orthorhombic SiS2 [Ibam], +1.2% biaxial strain in the (100) plane | HSE06@PBE | calculated energy gap 3.70 eV